Simulation summary

crystal & space group & theory & density [g/cm³] & mean distance to the nearest neighbour [Å] & lattice constant a [Å] & lattice constant c [Å] & mean distance from the Al site to its 12 nearest neighbours [Å] \\
\hline
Pt$_{2}$CdAl & P4/mmm & DFT (r2SCAN) & 14.03 & 2.674 & 2.919 & 7.356 & 2.701 \\